DFT results

| Compound | Theory | Remark | Result |
|---|---|---|---|
| amorphous Ta0.58Nb0.33Zr0.09Ox | r2SCAN+rVV10 | a learned potential made the glass | mass density 6.389 g/cc; elastic modulus 80.5 GPa; mean cation coordination number 5.69; average bond length 1.978 angstrom; formation energy relative to the pure elements -3.01 eV atom⁻¹ |
| amorphous Si27Ag14S59 | r2SCAN+rVV10 | a learned potential made the glass | mass density 3.012 g/cc; elastic modulus 30.7 GPa; average atomic coordination 3.17; average bond length 2.303 angstrom; formation energy relative to the pure elements -0.501 eV atom⁻¹ |
| amorphous In–Ge–Se (11 at.% In, 23 at.% Ge and 66 at.% Se) | r2SCAN+rVV10 | a learned potential made the glass | mass density 4.454 g/cc; elastic modulus 18.2 GPa; average atomic coordination 2.84; average bond length 2.467 angstrom; formation energy relative to the pure elements -0.288 eV atom⁻¹ |
| amorphous germanium-tellurium-sulfur (10 at.% Ge, 70 at.% Te and 20 at.% S) | r2SCAN+rVV10 | a learned potential made the glass | mass density 5.056 g/cc; elastic modulus 18.8 GPa; average atomic coordination 2.36; average bond length 2.635 angstrom; formation energy relative to the pure elements 0.0192 eV atom⁻¹ |
| amorphous Pb50Bi28W10Te12 oxide | r2SCAN+rVV10 | a learned potential made the glass | mass density 7.819 g/cc; elastic modulus 30.5 GPa; mean cation coordination number 4.66; average bond length 2.259 angstrom; formation energy relative to the pure elements -1.43 eV atom⁻¹ |
| amorphous Fe–Co–B (78 at.% Fe, 10 at.% Co and 12 at.% B) | r²SCAN | a learned potential made the glass | mass density 7.580 g/cc; average atomic coordination 12.4; average bond length 2.516 angstrom; formation energy relative to the pure elements 0.0579 eV atom⁻¹ |
| amorphous Ge25Sb20Se55 | r2SCAN+rVV10 | a learned potential made the glass | mass density 4.856 g/cc; elastic modulus 21.5 GPa; average atomic coordination 2.75; average bond length 2.523 angstrom; formation energy relative to the pure elements -0.155 eV atom⁻¹ |
| amorphous La59Hf31Zr5Te5 oxide | r2SCAN+rVV10 | a learned potential made the glass | mass density 7.029 g/cc; elastic modulus 91.3 GPa; mean cation coordination number 6.43; average bond length 2.344 angstrom; formation energy relative to the pure elements -3.60 eV atom⁻¹ |
| amorphous Ge–Sb–Te (38 at.% Ge, 9 at.% Sb and 53 at.% Te) | r2SCAN+rVV10 | a learned potential made the glass | mass density 5.479 g/cc; elastic modulus 24.9 GPa; average atomic coordination 2.96; average bond length 2.740 angstrom; formation energy relative to the pure elements 0.0587 eV atom⁻¹ |
| amorphous Co–Fe–B (38 at.% Co, 27 at.% Fe and 35 at.% B) | r²SCAN | a learned potential made the glass | mass density 7.527 g/cc; average atomic coordination 11.8; average bond length 2.345 angstrom; formation energy relative to the pure elements -0.0461 eV atom⁻¹ |
| amorphous TaGeOx (Ta:Ge = 95:5) | r2SCAN+rVV10 | a learned potential made the glass | mass density 7.176 g/cc; elastic modulus 90.4 GPa; mean cation coordination number 5.52; average bond length 1.942 angstrom; formation energy relative to the pure elements -2.96 eV atom⁻¹ |
| amorphous Zn0.52Ga0.48Ox | r2SCAN+rVV10 | a learned potential made the glass | mass density 5.257 g/cc; elastic modulus 92.8 GPa; mean cation coordination number 4.28; average bond length 1.928 angstrom; formation energy relative to the pure elements -1.79 eV atom⁻¹ |
| amorphous Ge–Se–S (5 at.% Ge, 55 at.% Se and 40 at.% S) | r2SCAN+rVV10 | a learned potential made the glass | mass density 3.374 g/cc; elastic modulus 10.9 GPa; average atomic coordination 2.10; average bond length 2.251 angstrom; formation energy relative to the pure elements 0.0561 eV atom⁻¹ |
| amorphous Ni–Mo–Si (56 at.% Ni, 21 at.% Mo and 23 at.% Si) | r²SCAN | a learned potential made the glass | mass density 8.272 g/cc; average atomic coordination 12.2; average bond length 2.561 angstrom; formation energy relative to the pure elements -0.224 eV atom⁻¹ |
| amorphous silicon aluminum boron oxynitride (Si0.7Al0.18B0.12O1.233N0.411) | r2SCAN+rVV10 | a learned potential made the glass | mass density 2.515 g/cc; elastic modulus 107 GPa; mean cation coordination number 3.89; average bond length 1.662 angstrom; formation energy relative to the pure elements -2.40 eV atom⁻¹ |
| amorphous Si64B36 oxynitride with 25% N | r2SCAN+rVV10 | a learned potential made the glass | mass density 2.303 g/cc; elastic modulus 81.2 GPa; mean cation coordination number 3.60; average bond length 1.584 angstrom; formation energy relative to the pure elements -2.27 eV atom⁻¹ |
| amorphous Zr–Ta–W–B (50 at.% Zr, 8 at.% Ta, 8 at.% W and 34 at.% B) | r²SCAN | a learned potential made the glass | mass density 7.948 g/cc; average atomic coordination 11.3; average bond length 2.836 angstrom; formation energy relative to the pure elements -0.214 eV atom⁻¹ |
| amorphous Ti0.58Nb0.24Bi0.18Ox | r2SCAN+rVV10 | a learned potential made the glass | mass density 5.254 g/cc; elastic modulus 101 GPa; mean cation coordination number 5.85; average bond length 2.036 angstrom; formation energy relative to the pure elements -2.90 eV atom⁻¹ |
| amorphous silicon yttrium aluminum oxynitride (Si0.66Y0.25Al0.09O1.012N0.545) | r2SCAN+rVV10 | a learned potential made the glass | mass density 3.443 g/cc; elastic modulus 127 GPa; mean cation coordination number 4.57; average bond length 1.918 angstrom; formation energy relative to the pure elements -2.51 eV atom⁻¹ |
| amorphous Si–As–S (14 at.% Si, 27 at.% As and 59 at.% S) | a learned potential | - | mass density 2.437 g/cc; number density of atoms 34.07 atoms/nm³; average coordination number Z 2.558 |
| amorphous gallium zinc indium oxide (Ga0.57Zn0.34In0.09O1.33) | r2SCAN+rVV10 | a learned potential made the glass | mass density 5.524 g/cc; elastic modulus 107 GPa; mean cation coordination number 4.51; average bond length 1.945 angstrom; formation energy relative to the pure elements -1.86 eV atom⁻¹ |
| amorphous Pb50Bi30Te20 oxide | r2SCAN+rVV10 | a learned potential made the glass | mass density 7.731 g/cc; elastic modulus 29.4 GPa; mean cation coordination number 4.45; average bond length 2.272 angstrom; formation energy relative to the pure elements -1.22 eV atom⁻¹ |
| amorphous Fe–Co–Zr–B (45 at.% Fe, 28 at.% Co, 12 at.% Zr and 15 at.% B) | r²SCAN | a learned potential made the glass | mass density 7.568 g/cc; average atomic coordination 12.2; average bond length 2.563 angstrom; formation energy relative to the pure elements -0.0365 eV atom⁻¹ |
| amorphous Hf88Ba12 oxynitride with 41% N | r2SCAN+rVV10 | a learned potential made the glass | mass density 9.196 g/cc; elastic modulus 130 GPa; mean cation coordination number 6.00; average bond length 2.228 angstrom; formation energy relative to the pure elements -2.82 eV atom⁻¹ |
| amorphous Si68K26Mg6 oxide | r2SCAN+rVV10 | a learned potential made the glass | mass density 2.307 g/cc; elastic modulus 48.0 GPa; mean cation coordination number 4.77; average bond length 2.123 angstrom; formation energy relative to the pure elements -2.88 eV atom⁻¹ |
| amorphous Sb17Ge6Te77 | r2SCAN+rVV10 | a learned potential made the glass | mass density 5.747 g/cc; elastic modulus 20.3 GPa; average atomic coordination 2.58; average bond length 2.853 angstrom; formation energy relative to the pure elements 0.0559 eV atom⁻¹ |
| amorphous Fe–Nb–Co (65 at.% Fe, 20 at.% Nb and 15 at.% Co) | r²SCAN | a learned potential made the glass | mass density 8.124 g/cc; average atomic coordination 12.6; average bond length 2.655 angstrom; formation energy relative to the pure elements 0.120 eV atom⁻¹ |
| amorphous molybdenum-boron (60 at.% Mo and 40 at.% B) | r²SCAN | a learned potential made the glass | mass density 8.608 g/cc; average atomic coordination 11.4; average bond length 2.570 angstrom; formation energy relative to the pure elements -0.0905 eV atom⁻¹ |
| amorphous Ti–Ca–W–Si (58 at.% Ti, 24 at.% Ca, 6 at.% W and 12 at.% Si) | r²SCAN | a learned potential made the glass | mass density 3.912 g/cc; average atomic coordination 11.8; average bond length 3.077 angstrom; formation energy relative to the pure elements 0.0403 eV atom⁻¹ |
| amorphous Hf50La50 oxide | r2SCAN+rVV10 | a learned potential made the glass | mass density 7.731 g/cc; elastic modulus 109 GPa; mean cation coordination number 6.59; average bond length 2.308 angstrom; formation energy relative to the pure elements -3.77 eV atom⁻¹ |
| amorphous Si69P21Al10 oxide | r2SCAN+rVV10 | a learned potential made the glass | mass density 2.331 g/cc; elastic modulus 66.0 GPa; mean cation coordination number 4.02; average bond length 1.616 angstrom; formation energy relative to the pure elements -2.82 eV atom⁻¹ |
| amorphous Ge–As–Te (15 at.% Ge, 44 at.% As and 41 at.% Te) | a learned potential | - | mass density 5.112 g/cc; number density of atoms 32.01 atoms/nm³; average coordination number Z 2.808 |